| Crystal | Symmetry | Case | Method | Remark | Result | expt. |
|---|---|---|---|---|---|---|
| orthorhombic Ge3Ru2 | - | - | GW (G₀W₀@r²SCAN) | - | calculated least direct gap 0.69 eV; calculated band gap with spin-orbit coupling 0.69 eV; calculated least direct gap with spin-orbit coupling 0.69 eV | band gap = 0.52 eV (orthorhombic, resistivity vs temperature), band gap = 0.52 eV (low-temperature, thermal gap) |
| hexagonal PbI2(0001) [4H polytype] with a B2 PrMg(100) overlayer | - | - | r²SCAN+rVV10 with HSE06 band edges | this method failed a lab check: a barrier's change between two metals on one substrate; 4f levels left out | electron barrier 0.03 eV | - |
| BaSrIrO4 | I4mm | 193Ir Mössbauer spectrum | DFT-r2SCAN | - | quadrupole splitting (Ir) -2.25 mm/s; field gradient Vzz (Ir) -14.6 ×10²¹ V/m²; field gradient's asymmetry (Ir) 0.00 | - |
| Zr6RuZn | I4/mmm | - | DFT-r2SCAN | - | electrons outside the atoms per formula unit 0.24 | - |